With rev-vdW-DF2, we obtain for imidazole adsorbed on Mo(110), with half a layer of O in threefold hollows (2×1) (coverage 0.89 per nm², reacted: split into C3H3N2 (on Mo) and H (on Mo), 1 C-H bond opened) (remark: not checked against measurements; other products may be lower) a reactive adsorption energy from the gas (negative if exothermic) of -1.92 eV. Calculations on CF₃COOH adsorbate on a dried a-SiO₂ slab with strained, exposed Si and 1.4 free OH groups/nm² (coverage 0.69 per nm², reacted: split into C2O2F3 (on Si) and H (on O), 1 O-H bond opened) with rev-vdW-DF2//r²SCAN+rVV10 (remark: the same calculation in r2SCAN+rVV10 missed its lab check; one small patch, and a learned potential made the glass; the surface is metastable, as it has a lower form; other products may be lower) yield a reactive adsorption energy from the gas (negative if exothermic) of -2.04 eV. Calculations on ZnMe2 adsorbed on bare Si(100), with buckled dimers (p(2×2)) (coverage 0.85 per nm², reacted: split into ZnCH3 (on Si) and CH3 (on Si), 1 Zn-C bond opened) with ωB97M-V//r²SCAN+rVV10 (remark: the same calculation in r2SCAN+rVV10 missed its lab check) yield a reactive adsorption energy from the gas (negative if exothermic) of -2.92 eV. With rev-vdW-DF2//r²SCAN+rVV10, we obtain for GaEt3 adsorbed on fluorinated wurtzite ZnO(10-10), with 11.9 F per nm² (coverage 0.75 per nm², reacted: split into GaC4H10 (on F and O) and C2H5 (on Zn), 1 Ga-C bond opened) (remark: not checked against measurements; the surface is metastable, as it has a lower form; other products may be lower) a reactive adsorption energy from the gas (negative if exothermic) of -1.65 eV. Calculations on atomic N adsorbed on hydroxylated α-Al2O3(0001), with 15.3 bridging OH per nm² (coverage 0.73 per nm², reacted: NH (with H from the surface, on O)) with ωB97M-V//r²SCAN+rVV10 (remark: not checked against measurements; other products may be lower) yield a reactive adsorption energy from the gas (negative if exothermic) of -1.85 eV. With vdW-DF2, we obtain for XeF₂/O-terminated TiN(111), O filling the next N layer, one in three O bearing H (coverage 1.08 per nm², reacted: split into Xe (unbound) and 2 × F (on Ti), 2 Xe-F bonds opened) (remark: not checked against measurements; an idealized termination) a reactive adsorption energy from the gas (negative if exothermic) of -7.22 eV. With r²SCAN+rVV10, we obtain for SiF4 adsorbed on chlorinated rutile TiO2(110), with 2.6 terminal Cl and 2.6 bridging Cl per nm² (coverage 0.87 per nm², reacted: split into SiF3 (on O) and F (on Ti), 1 Si-F bond opened) (remark: not checked against measurements; depends on the slab's thickness; other products may be lower) a reactive adsorption energy from the gas (negative if exothermic) of -0.82 eV. Calculations on BuPO3H2 adsorbed on hydroxylated monoclinic HfO2(-111), with 2.3 terminal OH and 2.3 bridging OH per nm² (coverage 0.76 per nm², reacted: split into C4H10PO3 (on Hf) and H (on O), 1 O-H bond opened) with ωB97M-V//r²SCAN+rVV10 (remark: not checked against measurements; other products may be lower) yield a reactive adsorption energy from the gas (negative if exothermic) of -3.67 eV.